Computed values

At the HSE06 on r2SCAN+rVV10 geometries level, polar orthorhombic (Pca21) Hf0.5Zr0.5O2 with Ti on 6.25% of the cation sites ((001) film at -3% biaxial strain, one quasi-random Hf15Zr15Ti2O64 cell, uniform polarization reversal with the polar and spacer layers swapping roles) shows a computed band gap (at the transition state) of 4.7 eV. According to harmonic transition-state theory on rev-vdW-DF2, the reaction SiF2CH3* → CH3* + SiF2* on Si-terminated IrSi(011) (axes b < a < c) (remark: this method missed its lab check on barriers) has a log10 of the forward rate constant in s⁻¹ (200 °C) of 6.1, a log10 of the forward rate constant in s⁻¹ (300 °C) of 7.3, a log10 of the forward rate constant in s⁻¹ (400 °C) of 8.1 and a log10 of the backward rate constant in s⁻¹ (300 °C, per site at unit coverages) of 2.1. According to r2SCAN molecular dynamics, a recoiling Si atom in silicon nitride (Si3N4) (β-Si3N4 prototype, PKA CN = 4 (N), N = 182 atoms, T = 0 K, v_0 at ≈3° to [11-20] and 25° to a PKA→neighbor bond, impact parameter b = 0.7 Å for N 1.6 Å downrange) (remark: not checked against measurements; from the kinematics of one head-on collision with a free atom) has a minimum Xe ion energy to give the threshold recoil (for any lasting damage) of 64.4 eV and a minimum electron energy to give the threshold recoil (for any lasting damage) of 355 keV. According to scalar-relativistic PBE0, a single gas-phase pair of neutral P and Ar atoms (lowest potential curve found, separated-atom asymptote set to zero) (remark: not checked against measurements) has an interaction energy (1 Å apart) of 82.44 eV, an interaction energy (1.1 Å apart) of 53.75 eV, an interaction energy (1.2 Å apart) of 34.95 eV, an interaction energy (1.3 Å apart) of 22.87 eV, an interaction energy (1.4 Å apart) of 15.16 eV and an interaction energy (1.5 Å apart) of 10.24 eV. According to rev-vdW-DF2, the reaction Ti(NH)I2* → Ti(NH)I* + I* on N/Ti-terminated TiN(100) (remark: this method missed its lab check; no saddle was found on the path) has an energy of the proposed path's top above the adsorbed reactant of 0.88 eV. At the HSE06 + transition-state theory with r2SCAN prefactors level, V_O in a-In-Zn-O (In:Zn = 1:2) (number of atoms: 156, sample index: 7) (remark: a learned potential made the glass; not checked against measurements; the highest saddle's energy is only estimated) shows an activation energy of the defect's diffusivity (charge +2, 100 to 400 °C) of 1.15 eV and a log10 of the diffusivity's Arrhenius prefactor in cm²/s (charge +2, 100 to 400 °C) of -1.4. According to DFT (r2SCAN), a C–vacancy defect pair (CAl–VO) in α-alumina in R-3c (charge +1, C1 symmetry, local vibrational mode: the 2nd highest of 2, mainly a stretch of O-C) (remark: its lab check passed, but had no case like this) has a harmonic wavenumber of 1062 cm-1, a harmonic wavenumber (¹³C in place of ¹²C at the defect's C) of 1036 cm-1 and a harmonic wavenumber (¹⁸O in place of ¹⁶O at an O 1.35 Å from the defect's C) of 1048 cm-1. At the DFT (r2SCAN) level, an In atom (neighbours O at 2.00, 2.09, 2.15, 2.17 and 2.20 Å; nearest metal Ga at 2.82 Å) in amorphous oxide with a metal composition of In:Ga:Zn = 3:2:1 (quenched, defect-free, sample ID 1) (remark: not checked against measurements; a learned potential made the glass) shows an initial-state In 1s binding-energy shift (relative to its element's mean in the defect-free film) of 0.03 eV. At the r2SCAN+rVV10 level, the polar Pca2₁ phase of ZrO2 with 3.12 cat.% Mn and compensating vacancies on 1.56% of O sites (stress-free, single Zr31MnO63 special quasirandom structure, collective polarization reversal through the nonpolar tetragonal intermediate) (remark: not checked against measurements) shows a switching barrier of 32.3 meV per formula unit, an energy of the reversed state relative to the start, with the dopants left in place of 9.2 meV per formula unit and a spontaneous polarization (half the charge switched along c) of 49.5 μC/cm². According to r2SCAN+rVV10//rev-vdW-DF2, the reaction Ir(EtCp)(chd)(g) + 3/16 chd(g) → Ir(s) + cyclo[C(CHCH3)CHCHCHCH](g) + C6H6(g) + 9/8 CH4(g) (chd: 1,3-cyclohexadiene) (remark: this method missed its lab check, putting depositions too far uphill) has an electronic reaction energy of -0.67 eV, a reaction free energy with each gas at 1 bar (200 °C) of -2.34 eV, a reaction free energy with each gas at 1 bar (300 °C) of -2.65 eV and a reaction free energy with each gas at 1 bar (400 °C) of -2.97 eV. According to ωB97M-V//ωB97X-D3(BJ), Cl⁻ formation from gas-phase ClF⁻ by fluorine atom loss (remark: not checked against measurements) has a dissociation energy at 0 K of 1.42 eV. At the HSE06-D3(BJ)//r2SCAN+rVV10 level, the reaction Al* + 3 F* + 2 Hacac(g) → Al vacancy + AlF(acac)2(g) + 2 HF(g) at a top Al atom (originally bonded to 5 F) on α-AlF3(01-12), 5c site (in-plane supercell area: 1.92 nm2) (remark: r2SCAN+rVV10 missed its lab check on which materials etch) shows an overall reaction energy per atom removed of 4.13 eV. At the r2SCAN+rVV10 level, a free-standing (001) film of 6 cation layers cut from β (C2/m) Ga2O3 (indexed on a 12.2 × 3.0 × 5.8 Å cell, 2×1 cell, with 5 H2O taken up on each face per 37 Å² cell) (remark: not checked against measurements) shows a mean bond length of OH bound to 2 cations (at the surface) of 1.94 Å, a mean Bader charge of OH bound to 2 cations (at the surface) of -0.66 e and a mean Bader charge of H2O bound to no cations (at the surface) of 0.01 e. At the HSE06 on r2SCAN geometries level, an O atom (neighbours Ga at 1.95 Å (which has 5 O), Zn at 2.01 Å (5 O), Zn at 2.06 Å (3 O), Zn at 2.07 Å (4 O), In at 2.42 Å (6 O); 2.46 Å from the defect) at an O vacancy holding two H (charge +1; as two H on metals; the missing O was bonded to 1 Ga and 3 Zn; nearest metals Zn at 1.8 Å, Zn at 1.9 Å, Zn at 2.6 Å, Ga at 3.1 Å and In at 3.4 Å) in amorphous InGaZnO4 (remark: a learned potential made the glass; the structure isn't a minimum in HSE06; this form is never the stable one in HSE06) shows a net s spin on the atom (in its PAW sphere) of 0.005 electrons and a net p spin on the atom (in its PAW sphere) of 0.113 electrons. At the PBE0-D3(BJ)/SMD//B3LYP-D4 level, the cleavage of the Si–N bond by H3PO4 in water for the Si(CH3)(NH2)2-NHSiH3 cluster model of SiCN (microsolvated by 3 extra waters, 1 mol/L etchant, associative route) (remark: this method missed its lab check) shows a Gibbs energy of the reactant complex relative to the separated reactants (25 °C) of -27.1 kJ/mol, a Gibbs energy of the first transition state relative to the separated reactants (Si-O forms, 25 °C) of 5.3 kJ/mol, a Gibbs energy of the first intermediate relative to the separated reactants (adduct, 25 °C) of -35.7 kJ/mol, a Gibbs energy of the second transition state relative to the separated reactants (2 H transfers, 25 °C) of -33.1 kJ/mol, a Gibbs energy of the second intermediate relative to the separated reactants (adduct, 25 °C) of -66.8 kJ/mol and a Gibbs energy of the third transition state relative to the separated reactants (2 H transfers, 25 °C) of -18.0 kJ/mol. At the HSE06 on r2SCAN geometries level, an O atom (bonded to 1 In and 3 Zn; 2.69 Å from the defect) at interstitial H (charge +1; as a hydroxyl; nearest metals Zn at 2.5 Å, Zn at 2.5 Å, Zn at 2.6 Å, Zn at 2.6 Å and Zn at 2.6 Å) in amorphous indium-zinc oxide (1:3 In:Zn) (remark: such values missed their lab check; a learned potential made the glass; includes a lasting rearrangement of the glass) shows a quadrupole coupling C_Q of ¹⁷O of 3.15 MHz. At the r2SCAN ΔSCF level, a Ti atom (bonded to 1 O at 1.94 Å, 1 C at 2.09 Å and 4 Al at 2.75 to 3.05 Å; in the electrode's outer plane) in a stack of monoclinic HfO2(001) sandwiched between Ti3AlC(001) electrodes (remark: atoms' shifts narrowly missed their lab check; one small model of the interface; the stack's own moments are left out) shows a core-level Ti 2p3/2 binding energy (from the Fermi level, calibrated to one measured line) of 454.54 eV and a core-level Ti 2p binding-energy shift (relative to the mean line inside the electrode) of 0.37 eV. According to optB88-vdW//r2SCAN+rVV10, the reaction O-H* + Ru(cymene)(chd) → O-Ru(chd)(cymene·H)* (Ru(cymene)(chd) = (1,3-cyclohexadiene)(p-cymene)ruthenium) at a full inhibitor layer of bis(dimethylamino)dimethylsilane (bound by SiMe2(NMe2)2 + H* → SiC4H12N* + C2H7N; 2.1 per nm²) on amorphous SiO2 with 4.1 OH per nm² (1.45 nm² cell) (remark: not checked against measurements; one patch of a glass that a learned potential made; the slab has a lower form) has a reaction energy (from the separated reactants to the adsorbed products) of 0.55 eV. At the ωB97M-V/SMD//B3LYP-D4 with 12 explicit outer waters level, H⁺ release from [Bi(H2O2)(OH)(H2O)4]²⁺ yielding [Bi(HO2)(OH)(H2O)3]⁺ + H2O in water (ligand, in any protonation state: peroxide) (remark: this method missed its lab check; the method's mean absolute error on like measurements is 1.6 log units) shows a pKa at 25 °C of 2.5 and a standard Gibbs energy of reaction at 25 °C of 14.5 kJ/mol. According to rev-vdW-DF2//r2SCAN+rVV10, the reaction aniline → NHPh* + H* (dissociative adsorption) on uncovered Ru(0001) surface (1.01 nm² simulation cell) (remark: r2SCAN+rVV10 missed its lab check on barriers) has an activation barrier (from the adsorbed state) of 0.91 eV, a transition-state energy (relative to the separated reactants) of -2.12 eV and a reverse barrier of 0.61 eV. According to hybrid DFT (HSE06), the Ga adatom defect in free-standing monolayer GaTe (remark: such values missed their lab check) has a transition level above valence band (+1/0) of 1.63 eV, a transition level below conduction band (+1/0) of 0.54 eV and a transition level relative to the vacuum level (+1/0) of -4.09 eV. At the r2SCAN-D4//ωB97X-D3(BJ) level, the ionizing collision of an electron with a free SnBrI2 molecule producing SnBrI + I⁺ + 2e (remark: not checked against measurements) shows a thermochemical threshold energy at 0 K of 11.49 eV. At the RPBE//r2SCAN+rVV10 level, the etch step *Hf + *OH + HCl(g) + H2O(g) → *Hf-Cl + H2O(g) + H2O(g) (HCl turning OH into H2O, with H2O as the proton's relay) on hydroxylated monoclinic HfO2(-111), with 2.3 terminal OH, 2.3 bridging OH and 2.3 H2O per nm² (1.31 nm² cell) (remark: not checked against measurements) shows a co-adsorption energy of both molecules before reaction (negative if bound) of -0.35 eV, a reaction energy (from the separated reactants to the separated products) of -0.46 eV, a reaction energy (from the separated reactants to the adsorbed products, before desorption) of -0.95 eV and a desorption energy of both gaseous products of 0.48 eV. According to r2SCAN + T-matrix and Boltzmann transport, a S-for-N substitution (SN) in aluminum nitride (AlN) (charge state +1, free-carrier scattering neglected, defect concentration 1 × 10²⁰ cm⁻³, directionally averaged) (remark: this method missed its lab check on dopants that give free carriers; the defect's scattering is probably a little low) has a reduction of the lattice thermal conductivity at 300 K of 43 % and an added thermal resistivity at 300 K of 2.2 m K/kW. At the RPBE ΔSCF on r2SCAN+rVV10 geometries level, an N atom (bonded to 3 C, and to Ru of the surface) of intact adsorbed NMe3 on clean RuAl(110) surface (coverage 1.00 × 10¹⁴ cm⁻²) (remark: not checked against measurements) shows a core-level N 1s binding-energy shift (relative to N bonded to 3 C in gaseous NMe3, after adding the adsorbate-free surface's work function) of 0.03 eV. According to ωB97M-V/SMD//B3LYP-D4, the aqueous cleavage of the Si-N bond of Si(NH2)2F-NHSiH3 (a cluster model of silicon nitride) by H2SO4 (3 further explicit waters, etchant at 1 mol/L, its parts already together, associative path) (remark: this method missed its lab check) has an electronic energy of the sixth intermediate relative to the separated reactants (adduct) of -213.5 kJ/mol, an electronic energy of the seventh transition state relative to the separated reactants (Si-N breaks) of -162.2 kJ/mol and an electronic energy of the product complex relative to the separated reactants of -182.4 kJ/mol. According to HISS, O vacancy with added F near the amorphous HfO2/amorphous InGaZn4O7 interface (2.7 Å into the a-InGaZn4O7 from interface 1) (remark: one site in one model; includes a wider rearrangement of the stack; a lower structure may be missing; not checked against measurements) has a binding energy (positive if bound) relative to a free F atom (Fermi level at the VBM of amorphous InGaZn4O7) of 1.74 eV, a binding energy (positive if bound) relative to a free F atom (Fermi level at mid-gap of amorphous InGaZn4O7) of 3.44 eV and a binding energy (positive if bound) relative to a free F atom (Fermi level at the CBM of amorphous InGaZn4O7) of 5.13 eV. According to DFT (PBEsol), the band of the Si-H stretch of SiH3 bonded to Si (2 modes per cell) at the reacting site after the step Si2H6(g) → Si2H5* + H* (at two bonded surface atoms (bare Ge and bare Ge)) on Ge(110) covered with hydrogen except at the reacting site (slab model with a cell area of 1.4 nm²) (remark: the product may have lower forms) has a harmonic wavenumber (intensity-weighted mean) of 2126 cm-1. According to DFT (PBEsol), structurally amorphous Co20Si80 (amorphized by a melt-quench cycle) (remark: not fully relaxed; a learned potential made the glass) has a typical distance from Co to the nearest Co of 2.65 Å, a typical distance from Co to the nearest Si of 2.23 Å and a typical distance from Si to the nearest Si of 2.38 Å. According to DFT (r2SCAN), a stack of amorphous Al2O3 between Pt(111) electrodes (interface 2) (remark: one small model of the interface; the same calculation in HSE06 failed its lab check on electron barriers) has a hole barrier from the Fermi level to the oxide's VBM of 2.25 eV. According to r2SCAN+rVV10, the reaction Si-O + HF → Si-F + H-O of one molecule with one Si-O bond in phosphosilicate glass (PSG) with P:Si = 1:8 (Si32P4O74 model) (product structure from scission of a representative 1.61 Å bond in a 162° Si–O–Si bridge, target Si originally bound to 4 O, departing O to 2 Si) (remark: the glass is a bond-switching model) has a Bader charge of the attacked Si of 3.28 e, a Bader charge of the leaving O of -1.47 e, a Bader charge of the molecule's F of -0.85 e and a Bader charge of the transferred H of 0.66 e. According to ωB97M-V/SMD//B3LYP-D4, the Si(OH)3-NH2 + H2O reaction in aqueous solution (Si–N cleavage, silicon nitride cluster model) (pure water, 4 explicit water molecules added, via the associative pathway) (remark: this method missed its lab check; ωB97M-V's Si-N barriers are far below those from measured etch rates) has a gas-phase electronic part of the Gibbs energy barrier at 25 °C of -18.6 kJ/mol, a continuum solvation part of the Gibbs energy barrier at 25 °C of 8.6 kJ/mol, a zero-point part of the Gibbs energy barrier at 25 °C of 10.5 kJ/mol, a thermal enthalpy part of the Gibbs energy barrier at 25 °C of -7.3 kJ/mol and an entropic (-TΔS) part of the Gibbs energy barrier at 25 °C of 62.4 kJ/mol.